Simulation summary

NaCu2SnF8 in Cmmm | r2SCAN | calculated bandgap: 0.0 eV
Ti4Mo2C3P3 in C2/c | r2SCAN | calculated bandgap: 0.0 eV
Cs2NpBr2Cl4 in I4/mmm | HSE06 | calculated bandgap: 3.4 eV
InSn4Te5 in Immm | r2SCAN+rVV10 | calculated bandgap: 0.0 eV
ZrNi2In5 in I4/mmm | r2SCAN | calculated bandgap: 0.0 eV
La2ScMg6 in P6/mmm | r2SCAN | calculated bandgap: 0.0 eV
CuCrO4 in C2/c | r2SCAN | calculated bandgap: 1.0 eV
Na3PtRh3O8 in R-3m | HSE06 | calculated bandgap: 3.1 eV